DFT results

| compound | space group | system | theory | remark | theoretical band gap [eV] | lab value |
|---|---|---|---|---|---|---|
| strontianite (SrCO₃) | - | - | HSE06 | - | 6.38 | - |
| YInSSe2 | R3m | sheet, 1 layer | HSE06@PBE | - | 2.35 | - |
| Al₂Mo | Cmmm | (010) slab, 12.1 Å thick layer | LDA | - | 0.00 | bulk Al2Mo (phase not stated): band gap 0 eV (metallic, no gap) |
| SnPbSeTe | P4/nmm | (100) surface, 6.6 Å film | HSE06 | - | 0.69 | - |
| PdCo | R-3m | (10-10) slab, 6.2 Å thick layer | PBE | - | 0.00 | bulk Pd0.5Co0.5 (alloy): band gap 0 eV (metallic, no gap) |
| ordered Sn₀.₅Ge₀.₅Se | Pmc2₁ | 2D sheet, 3 layers thick | SCAN | - | 0.63 | - |
| γ-Ni₃Mo | - | (100) slab, 4.2 Å thick layer | PBEsol | - | 0.00 | - |
| thortveitite-type In2Ge2O7 | C2/m | (110) surface, 10.6 Å film | PBE | - | 1.52 | bulk In2Ge2O7 (C2/m): band gap 4.43 eV |
| BaH₂ | Pnma | (100) slab, 16.6 Å thick layer | SCAN | - | 3.21 | - |
| VMoS₄ | Pmma | 2D sheet, 3 layers thick | PBE+D3(BJ) | - | 0.00 | - |
| PbSiGe₁₈ | Pm | - | PW91 | - | 0.00 | - |
| B2NP | R3m | (11-20) surface, 8.7 Å film | HSE06 | - | 1.10 | - |
| ordered In₀.₂Al₀.₈P | Cm | - | HSE06@PBE | - | 1.82 | - |
| TiGeO₄ | Immm | - | PBE | - | 3.16 | - |
| Al₂GaAsSb₂ | Imm2 | (010) slab, 6.4 Å thick layer | rSCAN | - | 0.36 | - |
| TlRbCl₃ | Fm-3m | - | WC | - | 0.84 | - |
| α-GeTe | R3m | (11-20) surface, 12.5 Å film | HSE06@PBE | - | 0.91 | bulk GeTe (R3m): optical gap 0.8 eV (crystalline, approximate absorption edge, probably Burstein-shifted above the true gap) |
| α-quartz SiO₂ | - | - | PBE | - | 5.85 | band gap 9.3 eV (quartz, single crystal, 298 K, indirect) |
| beta-GaInO₃ | - | (100) slab, 6.5 Å thick layer | HSE06@PBE | doubtful: differences from other cells or methods may come from unequal k-meshes, smearings or other settings | 3.36 | bulk GaInO3 (β-Ga2O3 type, C2/m): band gap 3.3 eV (approximate) |
| Sb₃GaS₄Te₂ | Cm | - | HSE06 | - | 1.12 | - |
| AlSc₅N₆ | P31m | - | LDA | - | 0.51 | - |
| GaAu₂Li₄P | Cm | - | PBEsol | - | 0.00 | - |
| ordered Mg₀.₂₅Cd₀.₇₅ | Pm-3m | (111) slab, 10.3 Å thick layer | PBEsol | - | 0.00 | bulk Mg0.25Cd0.75 (DO_19, P63/mmc): band gap 0 eV (a metal, no gap) |
| LuAuSn | F-43m | (110) surface, 4.6 Å film | PBEsol | - | 0.24 | - |
| ordered PbS₀.₈Te₀.₂ | R-3m | (11-20) slab, 8.6 Å thick layer | r2SCAN | - | 1.55 | - |
| MoTa | - | thin (010)-oriented layer, t_film ≈ 14 Å, surface ∥ parent {110}_cubic, outermost Ta → Nb | BLYP | - | 0.00 | - |
| ordered Mg₀.₂₅Cd₀.₇₅Se₀.₅Te₀.₃₇₅S₀.₁₂₅ | Cm | - | HSE06@PBE | - | 1.55 | - |
| ordered HgS₀.₅Se₀.₅ | P3m1 | (11-20) slab, 4.3 Å thick layer | PBE | - | 1.64 | - |
| ZnGeBr₆ | R3 | 2D sheet, 5 layers thick | HSE06@PBE | - | 2.31 | - |
| Ga₂InAs₃ | Imm2 | - | PBEsol | - | 0.00 | - |
| MoTaN₂ | P-3m1 | (10-10) slab, 10.0 Å thick layer | PBE | - | 0.00 | - |
| TiO2 | P6222 | (10-11) surface, 3.9 Å film | HSEsol | - | 4.24 | TiO2 (TiO2(B)): band gap 3.0 eV (n-type) |